WMo2Se6 in Cm
functional: PET-OMat-S+D3(BJ) (machine-learned potential)
remark: without LO-TO splitting
highest optical phonon frequency at Γ: 337 cm^-1

AgCuAl3 in P3m1
functional: PBEsol
remark: without LO-TO splitting
highest optical phonon frequency at Γ: 336 cm^-1

Pd2AgSn2 in P3m1
functional: PET-OMat-S (machine-learned potential)
remark: without LO-TO splitting
highest optical phonon frequency at Γ: 188 cm^-1

YScInN3 in Imm2
functional: r2SCAN+D3(BJ)-ATM
remark: without LO-TO splitting
highest optical phonon frequency at Γ: 549 cm^-1

InGaSb2 in Cm
functional: PET-OMat-S (machine-learned potential)
remark: without LO-TO splitting
highest optical phonon frequency at Γ: 128 cm^-1

BiRuO3 in R3c
functional: PBE
remark: without LO-TO splitting
highest optical phonon frequency at Γ: 520 cm^-1

BiSb3SeTe5 in Cm
functional: PBE
remark: without LO-TO splitting
highest optical phonon frequency at Γ: 166 cm^-1

CoCuAl2 in P4/mmm
functional: PET-OMat-S (machine-learned potential)
remark: without LO-TO splitting
highest optical phonon frequency at Γ: 354 cm^-1

magnesium tin nitride in P3m1
functional: PBEsol
remark: without LO-TO splitting
highest optical phonon frequency at Γ: 658 cm^-1

KSn2AsBr2 in P-6m2
functional: PET-OMAD-S (machine-learned potential)
remark: without LO-TO splitting
highest optical phonon frequency at Γ: 163 cm^-1

Sn2GeSe6 in C2/m
functional: MACE-MPA-0+D3(BJ) (machine-learned potential)
remark: without LO-TO splitting
highest optical phonon frequency at Γ: 213 cm^-1

ScInGa2O6 in P-3m1
functional: SevenNet-l3i5 (machine-learned potential)
remark: without LO-TO splitting
highest optical phonon frequency at Γ: 630 cm^-1

TaNb4Ru5 in C2/m
functional: SevenNet-0 (machine-learned potential)
remark: without LO-TO splitting
highest optical phonon frequency at Γ: 152 cm^-1

RhCoAl2 in P4/mmm
functional: PET-OMat-S (machine-learned potential)
remark: without LO-TO splitting
highest optical phonon frequency at Γ: 403 cm^-1

Ga5P2As3 in Imm2
functional: PET-OMAD-S+D3(BJ) (machine-learned potential)
remark: without LO-TO splitting
highest optical phonon frequency at Γ: 373 cm^-1

beta-Sn3N4 in P63/m
functional: MACE-MPA-0 (machine-learned potential)
remark: without LO-TO splitting
highest optical phonon frequency at Γ: 704 cm^-1